## Ca6SnSiO2 (P4/mmm)
SG4 results
arithmetic mean of the Voigt and Reuss shear moduli: 51.08 GPa
E_VRH: 120.0 GPa
C11: 131.6 GPa
C12: 23.43 GPa
C13: 29.39 GPa
C33: 126.1 GPa

## Ag5Pt4Ni (Pmmm)
EAM (force field) results
arithmetic mean of the Voigt and Reuss shear moduli: 53.39 GPa
E_VRH: 146.0 GPa
polycrystalline Poisson's ratio ν (Hill average): 0.367
aggregate compressional wave velocity VP: 4.097 km s⁻¹
isotropic aggregate VS: 1.877 km s⁻¹
Debye temperature derived from elastic moduli: 254.8 K

## Mg2CdBN3 (P63/mmc)
AM05 results
arithmetic mean of the Voigt and Reuss shear moduli: 26.53 GPa
E_VRH: 72.84 GPa
C11: 135.0 GPa
C12: 97.49 GPa
C13: 44.48 GPa
C33: 217.2 GPa

## Ba2RuZnN (P4/mmm)
SevenNet-0 (machine-learned potential) results
arithmetic mean of the Voigt and Reuss shear moduli: 17.38 GPa
E_VRH: 46.26 GPa
C11: 56.16 GPa
C12: 20.71 GPa
C13: 29.36 GPa
C33: 207.4 GPa

## Ge6SnSSe6 (R3m)
SevenNet-0 (machine-learned potential) results
arithmetic mean of the Voigt and Reuss shear moduli: 5.73 GPa
E_VRH: 16.04 GPa
C11: 55.44 GPa
C12: 23.65 GPa
C13: 17.93 GPa
C33: 28.43 GPa

## L12 YPd3 (Pm-3m)
PET-OMAD-S (machine-learned potential) results
arithmetic mean of the Voigt and Reuss shear moduli: 57.31 GPa
E_VRH: 150.8 GPa
C11: 193.0 GPa
C12: 108.5 GPa
C44: 70.30 GPa
polycrystalline Poisson's ratio ν (Hill average): 0.316

## CoFeAs (F-43m)
PBEsol results
remark: doubtful: the cell is unstable against strain in DFT
arithmetic mean of the Voigt and Reuss shear moduli: 62.64 GPa
E_VRH: 169.3 GPa
C11: 276.8 GPa
C12: 146.1 GPa
C44: 60.91 GPa
polycrystalline Poisson's ratio ν (Hill average): 0.351

## CoPt7 (I4/mmm)
EAM (force field) results
arithmetic mean of the Voigt and Reuss shear moduli: 72.91 GPa
E_VRH: 201.6 GPa
C11: 359.3 GPa
C12: 253.2 GPa
C13: 250.6 GPa
C33: 344.0 GPa

## Cd4SSe2Te (P4/mmm)
PET-MAD-S 1.6 (machine-learned potential) results
arithmetic mean of the Voigt and Reuss shear moduli: 29.56 GPa
E_VRH: 76.20 GPa
C11: 98.16 GPa
C12: 44.36 GPa
C13: 38.33 GPa
C33: 103.2 GPa

## In2Al3AsBi4 (R3m)
r2SCAN results
arithmetic mean of the Voigt and Reuss shear moduli: 23.10 GPa
E_VRH: 59.03 GPa
C11: 78.80 GPa
C12: 29.66 GPa
C13: 23.72 GPa
C33: 86.59 GPa

## Hf2RhCu3 (P4mm)
PET-MAD-S 1.6 (machine-learned potential) results
arithmetic mean of the Voigt and Reuss shear moduli: 34.84 GPa
E_VRH: 96.48 GPa
C11: 148.6 GPa
C12: 138.5 GPa
C13: 116.3 GPa
C33: 223.7 GPa

## LiSc4Co2 (R-3m), on the lattice of LiSc4Ir2
PET-OMat-S (machine-learned potential) results
arithmetic mean of the Voigt and Reuss shear moduli: 11.19 GPa
E_VRH: 31.46 GPa
C11: 70.80 GPa
C12: 42.02 GPa
C13: 53.74 GPa
C33: 60.32 GPa